First-principles data

| crystal | symmetry | case | theory | remark | result |
|---|---|---|---|---|---|
| Si | Fd-3m | recoiling Si atom, bonded to 4 Si, 144-atom cell at 0 K, kicked about 3° off [100], 52° from pointing at a bonded neighbour, on a line that passes 1.9 Å from the Si atom 1.4 Å ahead, one trajectory after a recoil of 15.7 eV | r2SCAN molecular dynamics | - | potential energy relative to the perfect crystal at 36.44 fs 8.86 eV; potential energy relative to the perfect crystal at 57.27 fs 12.11 eV; potential energy relative to the perfect crystal at 81.84 fs 12.77 eV |
| Si<sub>3</sub>N<sub>4</sub> | - | Si knock-on, one simulation in a β-Si<sub>3</sub>N<sub>4</sub>-type supercell of 182 atoms at 0 K, atom bound to 4 N atoms given 81 eV of kinetic energy in the [-0.9 -0.1 1 -0.09] direction, 56° off the direction of a bonded atom, along a line passing 1.3 Å from the N atom 3.0 Å further on | r2SCAN molecular dynamics | - | potential energy relative to the perfect crystal at 3.35 fs 7.72 eV; potential energy relative to the perfect crystal at 4.82 fs 11.33 eV; potential energy relative to the perfect crystal at 7.38 fs 17.34 eV; potential energy relative to the perfect crystal at 11.22 fs 27.49 eV; potential energy relative to the perfect crystal at 16.23 fs 23.64 eV; potential energy relative to the perfect crystal at 24.22 fs 36.49 eV |
| SiGe | F-43m | recoiling Ge atom, bonded to 4 Si, 144-atom cell at 0 K, kicked along [0.17 -1 0.01], 48° from pointing at a bonded neighbour, on a line that passes 1.6 Å from the Si atom 4.3 Å ahead, one trajectory after a recoil of 18.8 eV | RPBE on r2SCAN geometries | not checked against measurements | trajectory's peak potential energy above that of the defect-free crystal 13.50 eV |